Calculated properties

At the r2SCAN level, cubic Sc$_4$C$_3$ (I-43d) shows a mean linear thermal expansion coefficient at 300 K within the full quasi-harmonic approximation (r2SCAN) of 9.3 ppm/K and a percentage of the positive CTE contribution offset by negative-Grüneisen modes at 300 K (r2SCAN) of 0.00 %.

According to AMSET without the carriers' screening of phonons (r2SCAN's bands fitted to HSE06's, with spin-orbit coupling), tetragonal CuCd$_2$GaTe$_4$ (I-42m) has a relative contribution of polar optical phonons to hole scattering in the pure crystal at 300 K of 95 %, a p-type power factor anisotropy at 300 K (AMSET, best-axis peak over worst-axis value at the same doping) of 1.1, a doping-optimised p-type AMSET power factor along the most favourable axis at 300 K of 11.5 μW/(cm K²), an AMSET electrical conductivity at 300 K for a hole concentration of 10¹⁹ cm⁻³ of 102 S/cm and a hole mobility at p = 10¹⁹ cm⁻³ and 300 K (AMSET) of 64 cm²/Vs.

At the G0W0 with spin-orbit coupling level, BiTiNbO6 (Pna21) shows a computed electronic band gap of 3.74 eV.

According to r2SCAN, tetragonal Zn$_2$OSe (I-42d) has a r2SCAN phonon thermal conductivity in the a direction at 300 K from Boltzmann transport theory of 10.82 W/(m K), a lattice thermal conductivity along the b axis at 300 K (BTE, r2SCAN) of 10.82 W/(m K), a lattice thermal conductivity along the c axis at 300 K (BTE, r2SCAN) of 12.27 W/(m K), a Λ at κ$_{cum}$/κ$_L$ = 0.5 (r2SCAN phonon BTE, 300 K) of 94.0 nm, an isotopically pure average lattice thermal conductivity at 300 K (r2SCAN, BTE) of 11.80 W/(m K) and a 4-phonon to total scattering rate ratio for heat-carrying modes (phonon BTE, r2SCAN, 300 K) of 9.7 %.

According to r2SCAN+U, tetragonal Ni$_{34}$Ti$_3$O$_{40}$ (I4/mmm) has an E$_{form}$ of -1.44 eV per atom.

According to HSE06, Tm6MnSn2S14 (P3) (remark: 4f levels left out) has a computed minimum direct band gap of 2.32 eV.

According to Boltzmann equation in the hybrid HSE06, monoclinic Na$_3$Cu$_2$FeO$_6$ (C2/m) (temperature: 300) has a mean fractional phonon linewidth ⟨Γ/ω⟩ at T = 300 K from HSE06 of 1.5 % and a relative coherence contribution to the lattice thermal conductivity at 300 K (BTE, HSE06) of 4.62 %.

At the HSE06 with independent particles, at 1550 nm level, ZrSe2 (P-3m1) (wavelength: 1550) shows a real part of the refractive index at 1550 nm from HSE06 bands (provided the direct gap exceeds the photon energy) of 3.40 and an optical birefringence at λ = 1550 nm calculated from HSE06 bands (provided ħω is below the direct bandgap) of 0.406.

According to r2SCAN, rhombohedral ThSc$_2$Co$_9$ (11-20) (R-3m) has a surface energy σ of 2.03 J m⁻².

According to r2SCAN0, orthorhombic Ca$_3$V$_2$O$_8$ (Cmce) has a computed electronic band gap of 6.47 eV. In the lab, Ca3V2O8 (R3c) shows an optical gap of 3.5 eV (fundamental absorption boundary, optical absorption).

According to r2SCAN, Ho2C2Te (C2/m) (temperature: 300, grain: 20) has a 4-phonon to total scattering rate ratio for heat-carrying modes (phonon BTE, r2SCAN, 300 K) of 13.9 % and a Λ at κ$_{cum}$/κ$_L$ = 0.5 (r2SCAN phonon BTE, 300 K) of 22.2 nm.

At the r2SCAN level, Cu5GaP (P4/mmm) shows a degree of current spin polarization (negative when minority-spin dominated) of 0.00 %, a lowest intraband plasma frequency over all polarization directions of 6.13 eV, a ħω_p (largest principal component) of 6.61 eV, a ρ$_{0λ}$ of 10.3 10⁻¹⁶ Ω m², a best-axis resistivity scaling figure of merit ρ$_0$ × λ of 9.8 10⁻¹⁶ Ω m² and a (ρλ)_max (worst axis) of 11.5 10⁻¹⁶ Ω m².

At the r2SCAN level, hexagonal LiCo$_6$Ge$_6$ (P6/mmm) shows a B$_0$ of 151 GPa.

At the r2SCANh level, tetragonal AgMg$_2$AlTe$_4$ (I-42m) shows a computed electronic band gap of 2.85 eV.

According to r2SCAN, orthorhombic Co$_2$Si$_3$ (Pcca) has a net magnetization of 0.00 Bohr magnetons per atom.

At the r2SCAN+rVV10 level, monoclinic PrP$_2$ (P2$_1$/c) shows a modulus of rigidity of 52 GPa and an E of 129 GPa.

According to r2SCAN, NbLi$_6$RbO$_6$(12$\bar{3}$2) (R$\bar{3}$m, no. 166) has a surface energy σ of 0.78 J m⁻².

At the r2SCAN level, the (111) surface of Ca3Zr2O7 (Cmcm) (remark: perhaps lowered by a distortion) shows a surface energy σ of 1.15 J m⁻².

According to r2SCAN, orthorhombic YSc$_2$O$_4$ (130) (Cmcm) has a surface energy σ of 1.18 J m⁻².

At the r2SCAN level, Mg3Hg2Se5 (I-4m2) shows a mass density of 5.24 g/cm^3, an energy relative to the most stable decomposition products of 13 meV/atom and an atomisation energy per atom of 2.84 eV per atom.

At the r2SCAN level, tetragonal Zr$_5$AlSn$_2$ (111) (I4/mcm) shows a surface energy σ of 1.71 J m⁻².

At the r2SCAN level, A15 V$_3$As (100) (Pm-3n) shows an electron work function of 3.78 eV.

According to r2SCAN, trigonal BaGeWO$_6$ (P312) has an E$_{form}$ of -2.44 eV per atom.

At the r2SCAN level, the (100) surface of Y2Ge2O7 (P21/c) shows a surface energy σ of 1.07 J m⁻².